PBEsol + spin-orbit coupling predicts that SrIrP (space group P213, No. 198) has a Tc assuming an effective Coulomb repulsion μ* of 0.10 of 0.00 K and a Tc assuming an effective Coulomb repulsion μ* of 0.16 of 0.00 K. PBEsol + spin-orbit coupling predicts that ordered W0.75Mo0.25 (space group P2/m, No. 10) has a Tc assuming an effective Coulomb repulsion μ* of 0.10 of 0.00 K and a Tc assuming an effective Coulomb repulsion μ* of 0.16 of 0.00 K.